crystal  symmetry  system  method  result
tetragonal NiPd5In2  P4/mmm, no. 123  double counting: following, kelvin: 600  PBEsol+DMFT at 600 K  share of the density of states projected onto magnetic ions at the poorer gap edge in dynamical mean-field theory (0 if there is no gap or a wide band sets it) 0.00 %
cubic Ti3FeN  Pm-3m, no. 221  -  DFT-PBEsol  D_calc 5.43 g/cm^3; formation energy with respect to competing phases 245 meV atom⁻¹; density of states at the Fermi energy 0.58 per eV per atom
orthorhombic Ba2Mg3O5  Immm, no. 71  -  DFT (r2SCAN)  formation energy -2.74 eV per atom
CoVWN4  Imm2  -  DFT (r2SCAN)  calculated bandgap energy 0.28 eV
cubic ordered Cs0.75Na0.25Au  I-43m, no. 217  -  DFT (r2SCAN)  D_calc 6.81 g/cm^3; formation energy with respect to competing phases 110 meV atom⁻¹; atomization energy per atom 2.35 eV per atom
rhombohedral NaMgScWO6  R3, no. 146  -  DFT (r2SCAN)  bulk modulus B_0 151 GPa
orthorhombic ordered Bi2Te0.5S2.5  Pmn21, no. 31  -  r²SCAN+rVV10  atomic volume 27.0 Å³/atom
triclinic MgSO3·5H2O  P1, no. 1  -  r²SCAN+rVV10  modulus of rigidity 12 GPa; E-modulus 32 GPa
trigonal Ti4NbAl  P3m1, no. 156  -  DFT-PBEsol  D_calc 5.31 g/cm^3; formation energy with respect to competing phases 56 meV atom⁻¹; density of states at the Fermi energy 0.52 per eV per atom
Ba2ZrMoO6  P4/mmm  -  r²SCAN+U  calculated bandgap energy 0.00 eV
orthorhombic SrCa2In2N4  Cmmm, no. 65  -  DFT (r2SCAN)  formation energy -0.61 eV per atom
monoclinic Rh2Sb2Se5  Cm, no. 8  -  a learned potential, on a structure that the potential relaxed and DFT didn't  V_MLIP (MLIP-relaxed geometry, not DFT-relaxed) 23.68 Å³/atom; formation energy from a machine-learning potential on its own relaxed structure without DFT relaxation -0.250 eV per atom; energy relative to competing phases from a machine-learning potential, on a geometry optimized with the potential but not with DFT 252 meV atom⁻¹